Calculated properties

Zr$_2$TaRu$_6$Zn$_3$ in #65
functional: rev-vdW-DF2
remark: doubtful: it includes the strain energy of another functional's geometry
ΔH$_f$: -0.3 eV atom⁻¹

BaSrCa2Pt in P4/mmm
functional: PBEsol
remark: without LO-TO splitting
ω$_{max}$(Γ): 194 1/cm

AgCu2SbO4 in I-42m
functional: PBEsol
remark: doubtful
ΔH$_f$: -0.6 eV atom⁻¹

MgSe$_2$ in #140
functional: PBEsol
electronic density of states near the Fermi level (within about 0.2 eV): 0.151 states/eV per atom

Pb2MgSnTe4 in R3m, +1% biaxial strain in the (11-20) plane
functional: HSE06
remark: without LO-TO splitting
ω$_{max}$(Γ): 200 1/cm

Ca₂AuN in R-3m, no. 166
functional: PBEsol
bulk modulus: 62 GPa

AlScO$_3$ in #11
functional: PET-OMat-S (machine-learned potential)
remark: without LO-TO splitting
ω$_{max}$(Γ): 821 1/cm

Zn$_2$STe in #160
functional: HSE06
volume: 24 Å³ per atom

AcRhH6 in R-3m
functional: sX-LDA
minimum optical phonon frequency ω$_{min}$ at the Γ point (imaginary modes negative): 87.77 1/cm

Ca$_2$NI in #194, P = 0.5 GPa
functional: HISS+SOC
theoretical direct band gap: 3.840 eV

Hg$_3$Zn$_4$S$_7$ in #119
functional: Stillinger-Weber (force field)
volume: 22 Å³ per atom

Cs$_2$Rb$_2$AuBr$_3$ in #65
functional: r2SCAN+D3(BJ)
ΔH$_f$: -1.7 eV atom⁻¹

Mg$_2$CdZnSe$_2$S$_2$ in #8
functional: PBEsol
ΔH$_f$: -1.0 eV atom⁻¹

Mg$_3$ZnS$_4$ in #215
functional: r2SCAN+D3(BJ)-ATM
ΔH$_f$: -1.5 eV atom⁻¹

Hf$_3$Sn in #221
functional: PBEsol
crystal density: 12.96 g cm⁻³
mean nearest-neighbour (NN) spacing: 3.094 Å
lattice parameter along the a axis: 4.376 Å
mean distance between the hafnium site and the 12 closest atoms: 3.094 Å

Na$_2$CdCl$_4$ in #65
functional: MACE-MPA-0 (machine-learned potential)
volume: 26 Å³ per atom

Ag$_2$HgZrSTe$_3$ in #8
functional: PBEsol
ΔH$_f$: -0.3 eV atom⁻¹

BeCdPo$_2$ in #31
functional: PBEsol
bulk modulus: 41 GPa

InAl4As4Bi in R3m
functional: PBEsol
remark: without LO-TO splitting
ω$_{max}$(Γ): 359 1/cm

VZnBr$_4$ in #12
functional: LDA
remark: not the ground state; doubtful: it includes the strain energy of another functional's geometry
ΔH$_f$: -1.0 eV atom⁻¹

In$_3$Al$_2$P$_5$ in #119
functional: LDA
hole effective mass (harmonic mean over directions): 0.231 mₑ

RbK₂TaSe₄ in I-42m, no. 121
functional: MACE-MPA-0 (machine-learned potential)
ΔH$_f$: -1.1 eV atom⁻¹

CrZrWN3 in P3m1
functional: TM
electronic density of states near the Fermi level (within about 0.2 eV): 0.470 states/eV per atom

BaFe2Si2N in I4/mmm
functional: MACE-MPA-0 (machine-learned potential)
minimum optical phonon frequency ω$_{min}$ at the Γ point (imaginary modes negative): 113.0 1/cm

Y$_3$RuAl$_3$Si$_2$ in #189
functional: SevenNet-0 (machine-learned potential)
stiffness matrix element C44: 34.61 GPa
Poisson's ratio ν$_H$ in the Hill approximation: 0.372
polycrystalline longitudinal elastic wave velocity v$_l$: 5.115 km s⁻¹
speed of sound (shear waves, polycrystal): 2.308 km s⁻¹
elastic Debye temperature θ$_D$: 287.9 K

RbTl$_3$Si$_2$Se$_6$ in #1
functional: PBEsol
polycrystalline longitudinal elastic wave velocity v$_l$: 2.111 km s⁻¹
speed of sound (shear waves, polycrystal): 1.126 km s⁻¹
elastic Debye temperature θ$_D$: 121.6 K

TiRuAs in P-62m
functional: PBEsol
bulk modulus: 213 GPa

La$_3$AuGa$_2$ in #123, ε$_{biax}$ = -2.25% in the (001) plane
functional: LDA
electronic density of states near the Fermi level (within about 0.2 eV): 0.929 states/eV per atom
elastic strain energy: 4.278 meV/atom
mean biaxial stress (tension positive): -0.701 GPa

Cu2HgSiSe2Te2 in Fmm2
functional: PBEsol
elastic Debye temperature θ$_D$: 216.1 K

zircon LuVO$_4$, uniaxial strain ∥ [110]: +1%
functional: r2SCAN+D3(BJ)
mean high-frequency relative permittivity: 4.142
directionally averaged long-wavelength refractive index: 2.035

WTiMo₂Te₈ in Pmm2, no. 25
functional: rVV10
volume: 27 Å³ per atom

Li$_2$PdAl in #216
functional: r2SCAN
electrical resistivity at 300 K: 8 micro-ohm cm